[r2SCAN meta-GGA] Cs3AlCl6 (Fm-3m): volume = 34.3 Å³ per atom